amorphous InGaZnO4 of low density (5.24 g/cm³), Ga atom (bonded to 4 O at 1.80 to 1.89 Å) (the lower in coupling of 2 such), defect-free, quenched sample 2 | r²SCAN (remark: such values missed their lab check; a learned potential made the glass; the sign means little, as η is near 1) | quadrupole coupling C_Q of ⁷¹Ga -17.5 MHz | field-gradient asymmetry η 0.93